DFT results

Formula & Symmetry & Case & Method & Remark & Calculated widest gap near the Fermi level [eV] \\
\hline
CaCu$_{3}$O$_{4}$ (calcium copper oxide) & Cmmm & S atom occupying an O lattice site, dopant: S, 25% & B3LYP & doubtful & 1.494 \\